Computed values

Formula & Symmetry & Case & Theory & Remark & Result \\
\hline
Pt segregant at the Σ3 (111)[1-10] STGB in bcc Mo & - & one segregated atom for every 0.69 nm² of boundary & RPBE & only its sign in r2SCAN was checked against measurements & ΔW$_{sep}$ per solute atom (Rice-Wang), as-cleaved solute site, negative for embrittlement -0.04 eV \\
bare Rh(111) substrate & - & ordered monolayer of the sulfonic acid C8H18O3S (R-SO3H → RSO3* + ½ H2, R = octyl), packing density 4.02 molecules/nm², 1 per supercell & rev-vdW-DF2 & this kind of calculation missed its lab check; such changes were mostly too negative & work function difference (coated minus uncoated) -2.64 eV \\
amorphous HfO2 with 6.7 OH per nm² & - & gain peak (mostly the O-H stretch of hydrogen-bonded OH bonded to two Hf) in the infrared difference spectrum (after less before, reacting groups only, field normal to the surface, 20 cm-1 line width) of the step O-H* + SiMe3(NMe2) → O-SiMe3* + HNMe2, 1.2 nm² cell & r2SCAN+rVV10 & not checked against measurements; one small patch, and a learned potential made the glass; the product may have lower forms & IR intensity gained per cell (single-line equivalent at equal height) 10 km/mol \\
hydroxylated MgO(111), with 13.1 bridging OH per nm², after replacing 1.1 OH per nm² by Br & - & 0.92 nm² cell & rev-vdW-DF2//r2SCAN+rVV10 & - & shift of the vacuum level from the unmodified surface, relative to the potential deep in the slab 1.32 eV \\
cubic ruthenium monosilicide & Pm-3m & shear plane (110), shear direction [001], constant isotropic confining pressure 4 GPa, all other stresses relaxed, stress and strain zeroed after pressurization & r²SCAN & past the first instability in r2SCAN & shear-induced dilatation at 35% shear strain 7.1 % \\
4H-silicon carbide & P6$_{3}$mc & (Ti$_{\mathrm{Si}}$ + N$_{\mathrm{i}}$) complex, 4H polytype, charge +2, spin 1/2, on the quasi-cubic site of Si, about Cs symmetry, nucleus: C with 4 Si at 1.84 to 1.89 Å, 3.76 Å from the atom with the most spin, mean of 2 alike & r2SCAN on HSE06 geometries & - & spin density integrated over the atom's Voronoi cell 0.021 electrons \\
α-cristobalite SiO2(101) with 4.9 single silanols per nm² & - & etch step (*CH2)SiF3 + H2O(g) → *CH3 + SiF3(OH)(g) (H2O breaking the last Si-C back bond), 1.63 nm² cell & HSE06-D3(BJ)//r2SCAN+rVV10 & - & lowest unoccupied energy level of the slab relative to vacuum after the reaction step and removal of any gaseous product -1.23 eV \\
shorted Hf$_{0.5}$Zr$_{0.5}$O$_{2}$-based FeCAP (Pca21 phase, (111) orientation) with Rh(111) electrodes & - & 6 cation planes thick, ordered alloy, fcc Rh strained to fit the film, abrupt single-domain model, polarization counted from cubic fluorite, with 1/2 O added and 1/2 H added for each outermost cation at its top interface, polarized toward the top interface & PBEsol on r2SCAN+rVV10 geometries & not checked against measurements & top-contact Schottky barrier for electrons minus that of the stoichiometric contact 0.36 eV \\
AlN:Sr,Hf (4.17 and 4.17 cat%, respectively), layered hexagonal structure with the layers fixed flat & - & unstressed, disorder represented by a single Al$_{44}$Sr$_{2}$Hf$_{2}$N$_{48}$ quasirandom cell & HSE06 on r2SCAN+rVV10 geometries & not checked against measurements & relative energy (wurtzite phase = 0) 232.6 meV per formula unit \\
orthorhombic nickel monosilicide & Pnma & rhodium diffusing by the vacancy mechanism, Rh_Si + V_Si start, lowest-energy pair with Rh on the Ni site, axes b < a < c, rich limits from the elemental phases or spontaneous vacancy formation, competing phases ignored & PBEsol on r2SCAN geometries & the same calculation in r2SCAN missed its lab check; may not be converged with the cell's size; an upper bound; diffusion in real samples may be far faster & Ni-rich activation energy for diffusion via equilibrium vacancies 1.45 eV; Si-rich activation energy for diffusion via equilibrium vacancies 2.63 eV \\
CH$_{3}$CH$_{2}$O on Ir(111) in the presence of preadsorbed Cp (1.9 × 10¹⁴ cm⁻²) & - & 1.61 nm² surface supercell & optB88-vdW//rev-vdW-DF2 & the same calculation in rev-vdW-DF2 missed its lab check on clean surfaces; the layer has a lower arrangement that the search missed & ΔE$_{f}$ (vs. CH$_{4}$(g), H$_{2}$O(g), H$_{2}$(g)) 1.43 eV \\
alpha-calcium fluoride & - & Au$_{\mathrm{i}}$ center, at the energy minimum of the migration path & r²SCAN & not checked against measurements & V$_{rel}$ (q = +1, E$_{F}$ = VBM) 21.0 Å3; relaxation volume of the defect with charge +1, electron chemical potential at the CBM 31.7 Å3 \\